{"compound": "Fe₄HfSc", "space_group": "P6₃mc, No. 186", "system": "(101̄2) slab", "method": "DFT-r2SCAN", "γ_surf [J m⁻²]": 2.40}
{"compound": "Al₆Co₈Y₉Lu", "space_group": "Pm, No. 6", "system": "(1 0 1) slab", "method": "DFT-r2SCAN", "γ_surf [J m⁻²]": 1.23}
{"compound": "TlAgMgCdSe4", "space_group": "I-4", "system": "(110) surface", "method": "DFT-r2SCAN", "remark": "may be polar", "γ_surf [J m⁻²]": 0.42}
{"compound": "KAlTe2", "space_group": "I-42d", "system": "(101) surface", "method": "r2SCAN+rVV10", "γ_surf [J m⁻²]": 0.38}
{"compound": "Ta₅AuBiAg₅Cs₁₂Te₂₀Se₄", "space_group": "F222, No. 22", "system": "(0 1 2) slab", "method": "DFT-r2SCAN", "remark": "perhaps lowered by a distortion", "γ_surf [J m⁻²]": 0.12}
{"compound": "carbon (C)", "space_group": "Fd3̄m, No. 227", "system": "(2 1 1) slab", "method": "DFT-r2SCAN", "γ_surf [J m⁻²]": 5.00, "measured": "C (diamond, Fd-3m): surface energy 5 J/m² (freshly cleaved, rounded value)"}
{"compound": "Cd₂Fe₃B", "space_group": "P4₁32, No. 213", "system": "(1 1 0) slab", "method": "DFT-r2SCAN", "γ_surf [J m⁻²]": 1.00}
{"compound": "Y2I2Cl", "space_group": "C2/m", "system": "(001) surface", "method": "r2SCAN+rVV10", "γ_surf [J m⁻²]": 0.11}
{"compound": "Ho3Pt", "space_group": "Pnma", "system": "(010) surface", "method": "DFT-r2SCAN", "γ_surf [J m⁻²]": 1.11}
{"compound": "BiMgLi₇", "space_group": "P3m1, No. 156", "system": "(011̄2) slab", "method": "r2SCAN+rVV10", "γ_surf [J m⁻²]": 0.68}
{"compound": "DyUO4", "space_group": "Fd-3m", "system": "(110) surface", "method": "DFT-r2SCAN", "γ_surf [J m⁻²]": 1.14}
{"compound": "β-zirconium diantimonide", "system": "(0 0 1) slab", "method": "DFT-r2SCAN", "γ_surf [J m⁻²]": 0.90}